We ran ωB97M-V//r²SCAN+rVV10 on SiH3(NSi2H6) adsorbed on amorphous SiO2 with 4.1 OH per nm² (1.45 nm² cell) (remark: not checked against measurements; one patch of a glass that a learned potential made; the slab has a lower form) and found that its molecular ΔE_ads (negative for binding) is -0.78 eV.
When the gas-phase dissociative electron attachment e⁻ + GaF3(NCMe) → GaF2(NCMe)⁻ (as loosely held pieces) + F (NCMe: acetonitrile) is calculated with ωB97M-V//ωB97X-D3(BJ) (remark: not checked against measurements), the Eth (thermochemical, 0 K) is 2.63 eV.
We ran DFT (PBEsol) on polar orthorhombic (Pca21) Hf0.5Zr0.5O2 with Sc on 6.25% of the cation sites and F on 3.12% of the anion sites (stress-free, one quasi-random Hf15Zr15Sc2O62F2 cell, lowest unconstrained path found for polarization reversal in 32 formula units) (remark: not checked against measurements) and found that its transition-state energy for polarization switching, relative to the initial polar state is 49.4 meV per formula unit.
We ran r²SCAN-D4//ωB97X-D3(BJ) on gaseous Al(NEtMe2) (name: (ethyldimethylamine)aluminium) (remark: not checked against measurements) and found that its ionisation energy (vertical) is 4.83 eV and its adiabatic IP is 4.75 eV.
When wurtzite AlN with Zn on 2.08% of the cation sites and O on 2.08% of the anion sites (stress-free, one quasi-random Al47ZnN47O cell, uniform polarization reversal through the layered hexagonal structure) is calculated with r²SCAN+rVV10 (remark: not checked against measurements), the transition-state energy for polarization switching, relative to the initial polar state is 225.8 meV per formula unit and the ΔE between final and initial polarization states, E_final − E_initial, with dopants kept on their original sites is 0.0 meV per formula unit.
We ran harmonic transition-state theory on rev-vdW-DF2 on NH3* → NH2* + H* on the Si-terminated C54-TiSi2(111) surface (remark: this method missed its lab check on barriers) and found that its lg(k_fwd/s⁻¹) at 200 °C is 4.4, its lg(k_fwd/s⁻¹) at 300 °C is 5.7, its lg(k_fwd/s⁻¹) at 400 °C is 6.7, its log10 of the reverse rate constant in s⁻¹ at 300 °C, per site at unit coverages is 2.1 and its log10 of the reactive sticking probability at 300 °C is -4.9.
We ran r²SCAN+rVV10 on a tetragonal BaTiO3(001) thin film (space group P4mm) with silver (001) top and bottom electrodes shorted together (16 cation planes thick, ending in TiO2 below and BaO above, fcc Ag strained to fit the film, abrupt single-domain model, polarized toward the top interface, reached by spontaneous reversal from the opposite polarity, planes counted from the interface that the polarization points away from) (remark: not checked against measurements) and found that its cation–anion polar displacement along the film normal in cation plane 7 is 0.14 angstrom, its cation–anion polar displacement along the film normal in cation plane 8 is 0.12 angstrom, its cation–anion polar displacement along the film normal in cation plane 9 is 0.14 angstrom, its cation–anion polar displacement along the film normal in cation plane 10 is 0.12 angstrom, its cation–anion polar displacement along the film normal in cation plane 11 is 0.14 angstrom and its cation–anion polar displacement along the film normal in cation plane 12 is 0.12 angstrom.
We ran RPBE//rev-vdW-DF2 on Mo(NH2)(PF3)3* → Mo(NH)(PF3)3* + H* on the Mo/N-terminated β-Mo2N(001) surface (remark: this method puts whole depositions too far uphill) and found that its surface reaction energy ΔE, each adsorbate in its own cell is 0.40 eV.